DFT results

* Ni₁₂Y in I4/mmm, Hᵢ⁰, 26-atom cell, μi = μi(pure element): r²SCAN formation energy -0.26 eV
* Zn₃HgS₄ in R3m, Hg_Zn⁰ (site 2 of 6), 48-atom cell, μi = μi(pure element): LDA (remark: doubtful: it includes the strain energy of another functional's geometry) formation energy 0.82 eV
* RuLiRbF₆ (112̄0) surface in P312, 7.9 Å thick layer: GGA-PBEsol surface energy 0.73 J/m2
* YHf2Zr3N6 in P-1, neutral Zr-on-Hf antisite, 36-atom cell, from the pure elements: r²SCAN+SOC (remark: doubtful: it includes the strain energy of another functional's geometry) formation energy -0.13 eV
* zinc-blende AlP in F-43m, Ir substituting for Al, 1 in 27: DD-r²SCANH (remark: doubtful) theoretical widest gap near the Fermi level 0.465 eV, theoretical gap between filled and empty levels 0.465 eV, net spin moment of the cell 2 μB, largest spin moment on one atom 0.715 μB [expt.: undoped AlP (cubic, F-43m): band gap = 2.42 eV]
* SnZnAg₂STe₃ in Cm, I_Te (site 2 of 2), substituted fraction x = 1/12: rev-vdW-DF2 (remark: doubtful: it includes the strain energy of another functional's geometry) substitution energy -0.51 eV
* LaPbSbO6 in P312: SevenNet-l3i5 (machine-learned potential) elastic constant C44 49.15 GPa, Poisson's ratio (Hill average) 0.333, longitudinal speed of sound in a polycrystal 5.116 km/s, transverse speed of sound in a polycrystal 2.563 km/s, elastic Debye temperature 344.6 K
* infinite-layer CuSrO₂, Re_Sr, substituted fraction x = 1/8: r²SCAN density of states within about 0.4 eV of the Fermi level 0.170 states/eV per atom, spin polarisation near the Fermi level -16.33 %
* NiTa in P4/mmm: HSE density of states within about 0.4 eV of the Fermi level 0.729 states/eV per atom
* Ni₄ScMg₃ (110) surface in P4/mmm, 8.7 Å thick layer: GAM work function 3.73 eV
* Cu₈Pd₃NiSi₄ in Immm: PET-OMat-S (machine-learned potential) (remark: doubtful: the cell and its end members may not have kept one structure) energy of mixing from NiCu2Si and PdCu2Si in the I4/mmm structure 2.803 meV/atom
* Li₃SbNi₂O₆ (010) surface in C2/m, 8.9 Å thick layer: SevenNet-0 (machine-learned potential) surface energy 1.02 J/m2